DFT results

Crystal & Space group & System & Method & Remark & Result \\
\hline
tetragonal Pb$_2$ZrTiO$_6$ & I4mm & uniaxial strain ε = +0.5% along [001] & PBE & doubtful & electron band mass 0.95 m₀ \\
trigonal SnZrHfO₆ & P3m1, #156 & - & GW (G0W0@PBE) & - & calculated minimum vertical band gap 4.237 eV \\
rhombohedral ScAlO$_3$ & R32 & - & HSE06 & - & calculated electronic band gap 6.30 eV \\
Ag2InGaO4 & C2/m & - & PBEsol & - & formation energy per atom -1.16 eV per atom \\
rhombohedral Ti$_3$HfCP$_3$ & R3m & - & PET-OMat-S (machine-learned potential) & - & volume 14.7 A^3/atom \\
tetragonal BiFeO$_3$ & P4mm & (001)-plane biaxial strain: +4.5%, cell clamped out of plane & rev-vdW-DF2 & - & calculated electronic band gap 0.59 eV \\
PbSi2C3 & P63mc & -3% biaxial strain in the (11-20) plane & mBJ & - & hole effective mass (harmonic mean over directions) 0.558 m₀ \\
costibite (CoSbS) & - & P = 7.5 GPa & r2SCAN+rVV10 & - & N(E) within ~0.2 eV of E$_F$ 0.084 states/eV per atom \\